Relaxed structures from a DFT study of Rh(cod)Cp adsorbed on Rh(211) precovered with 11.2 H per nm²

They can include metastable forms and reference structures, such as a clean host or a free molecule. Learned potentials proposed many of the starting structures, and made any amorphous part.

A slab (C13H37Rh121), relaxed in rev-vdW-DF2 with the first 60 atoms held:
171
Lattice="13.4753 0 0 -2.6951 13.2031 0 0 0 30" pbc="T T F"
Rh 6.738 0 6
Rh -0.27 1.32 6
Rh 6.199 2.641 6
Rh -0.808 3.961 6
Rh 5.66 5.281 6
Rh -1.347 6.601 6
Rh 5.121 7.922 6
Rh -1.887 9.242 6
Rh 4.582 10.562 6
Rh -2.426 11.883 6
Rh 2.156 0.44 6.778
Rh 8.624 1.76 6.778
Rh 1.617 3.081 6.778
Rh 8.085 4.401 6.778
Rh 1.078 5.721 6.778
Rh 7.546 7.042 6.778
Rh 0.539 8.362 6.778
Rh 7.007 9.682 6.778
Rh 0 11.002 6.778
Rh 6.468 12.323 6.778
Rh 11.05 0.88 7.556
Rh 4.043 2.2 7.556
Rh 10.511 3.521 7.556
Rh 3.504 4.841 7.556
Rh 9.972 6.161 7.556
Rh 2.965 7.482 7.556
Rh 9.433 8.802 7.556
Rh 2.426 10.122 7.556
Rh 8.894 11.443 7.556
Rh 1.887 12.763 7.556
Rh 0 0 8.334
Rh 6.468 1.32 8.334
Rh -0.539 2.641 8.334
Rh 5.929 3.961 8.334
Rh -1.078 5.281 8.334
Rh 5.39 6.601 8.334
Rh -1.617 7.922 8.334
Rh 4.851 9.242 8.334
Rh -2.156 10.562 8.334
Rh 4.312 11.883 8.334
Rh 8.894 0.44 9.112
Rh 1.887 1.76 9.112
Rh 8.355 3.081 9.112
Rh 1.347 4.401 9.112
Rh 7.816 5.721 9.112
Rh 0.808 7.042 9.112
Rh 7.277 8.362 9.112
Rh 0.27 9.682 9.112
Rh 6.738 11.002 9.112
Rh -0.269 12.323 9.112
Rh 4.312 0.88 9.89
Rh 10.78 2.2 9.89
Rh 3.773 3.521 9.89
Rh 10.241 4.841 9.89
Rh 3.234 6.161 9.89
Rh 9.702 7.482 9.89
Rh 2.695 8.802 9.89
Rh 9.163 10.122 9.89
Rh 2.156 11.443 9.89
Rh 8.624 12.763 9.89
Rh 13.19 1.321 10.648
Rh 6.185 2.639 10.642
Rh 5.647 5.279 10.646
Rh 12.114 6.599 10.644
Rh 5.105 7.922 10.648
Rh 11.575 9.24 10.642
Rh 11.037 11.881 10.646
Rh 4.029 13.201 10.644
Rh 12.651 3.958 10.651
Rh 4.566 10.56 10.651
Rh 2.127 0.435 11.415
Rh 8.593 1.755 11.411
Rh 1.594 3.077 11.41
Rh 8.057 4.394 11.419
Rh 1.048 5.716 11.416
Rh 7.518 7.036 11.416
Rh 0.508 8.354 11.409
Rh 6.985 9.678 11.412
Rh -0.027 10.996 11.415
Rh 6.437 12.318 11.419
Rh 11.05 0.88 12.19
Rh 4.045 2.203 12.18
Rh 10.512 3.519 12.191
Rh 3.507 4.843 12.184
Rh 9.974 6.161 12.184
Rh 2.965 7.484 12.188
Rh 9.436 8.803 12.183
Rh 2.427 10.119 12.191
Rh 8.896 11.444 12.186
Rh 1.888 12.762 12.179
Rh 6.45 1.318 12.998
Rh 12.903 2.635 13.022
Rh 5.897 3.944 13.032
Rh 12.359 5.285 13.035
Rh 5.358 6.591 13.022
Rh 11.842 7.918 12.998
Rh 4.822 9.237 13.022
Rh 11.287 10.547 13.026
Rh 4.276 11.889 13.033
Rh 10.745 13.195 13.022
Rh 8.318 3.071 13.75
Rh 0.77 7.036 13.749
Rh 0.236 9.673 13.742
Rh 8.854 0.437 13.751
Rh 1.875 1.761 13.771
Rh 1.332 4.401 13.772
Rh 7.809 5.716 13.772
Rh 7.268 8.361 13.772
Rh 6.727 11.004 13.773
Rh -0.278 12.321 13.766
H 1.094 0.232 14.442
H 0.555 2.861 14.45
H 6.492 6.824 14.445
H 5.953 9.465 14.449
H -1.083 10.762 14.437
Rh 4.296 0.884 14.458
Rh 10.758 2.195 14.479
Rh 3.738 3.513 14.466
H 7.012 4.184 14.458
Rh 10.21 4.843 14.471
H 0.008 5.505 14.463
Rh 3.204 6.144 14.464
Rh 9.685 7.479 14.462
Rh 2.682 8.796 14.488
Rh 9.134 10.115 14.468
Rh 2.13 11.452 14.473
H 5.4 12.105 14.459
Rh 8.596 12.749 14.471
H 0.861 8.426 14.934
H 8.984 1.833 14.961
H 3.567 7.576 15.413
H 3.054 10.269 15.387
H 2.439 12.886 15.446
H 11.569 0.977 15.464
H 4.507 2.297 15.488
H 11.017 3.631 15.467
H 3.973 4.939 15.485
H 10.453 6.26 15.483
H 9.901 8.898 15.489
H 9.374 11.537 15.486
H -0.754 11.906 16.561
H 0.854 11.217 16.703
H 1.962 8.677 16.945
H -1.721 9.892 17.27
C -0.084 11.389 17.268
C -0.701 10.05 17.638
H -0.464 7.92 17.727
C 0.042 8.874 17.925
C 1.547 8.775 17.978
H 2.399 10.785 18.006
H 1.003 13.002 18.268
H 1.81 7.835 18.489
C 0.171 12.301 18.479
H -0.721 12.926 18.645
C 2.203 9.957 18.705
H 3.187 9.649 19.089
H 10.891 7.458 19.452
H 9.779 9.908 19.736
Rh -0.686 9.692 19.763
C 0.432 11.524 19.751
C 1.338 10.441 19.86
C 11.195 8.211 20.176
C 10.588 9.503 20.338
H 0.202 12.071 20.673
H 1.719 10.213 20.861
C -1.274 8.048 21.183
H -0.669 7.163 21.353
C 11.265 10.166 21.39
H 11.068 11.176 21.741
C -1.194 9.283 21.896
H -0.518 9.503 22.719
